Computed values

formula & symmetry & system & theory & result \\
\hline
monoclinic ordered Sn0.5Si0.5O2 & P2 & (001)-plane biaxial strain: -2% & SevenNet-0 (machine-learned potential) & strain energy 1.788 meV atom⁻¹; mean in-plane normal stress in the tension-positive convention -0.909 GPa \\
orthorhombic Hf2ZrNbN4 & Cmmm & -3% uniaxial strain parallel to [001] & PET-OMAD-S (machine-learned potential) & strain energy 9.804 meV atom⁻¹; tension-positive uniaxial stress -9.555 GPa \\